amorphous Ga-Zn oxide (Ga:Zn = 5:1), Ga atom (bonded to 4 O; 3.96 Å from the defect) at interstitial H (charge +1; as a hydroxyl; nearest metals Ga at 2.3 Å, Zn at 2.3 Å, Ga at 2.6 Å, Ga at 2.7 Å and Ga at 2.8 Å) / LAK on r2SCAN geometries (remark: such values missed their lab check; a learned potential made the glass; includes a lasting rearrangement of the glass) / quadrupole interaction constant C_Q of the ⁷¹Ga nucleus 22.3 MHz
diamond cubic elemental silicon (space group Fd-3m, no. 227), Pt(Si)–As(Si) pair, in its lowest form at each charge / HSE / P_min (q = +1, E_F at VBM), lowest principal value of the elastic dipole tensor P_ij (P > 0 for expansion) -6.0 eV / middle eigenvalue of the elastic dipole tensor, charge state +1, E_F at the valence band maximum (positive for lattice expansion) -6.0 eV / largest principal value of the elastic dipole tensor in charge state +1 with the Fermi level at the VBM (positive for lattice expansion) 12.0 eV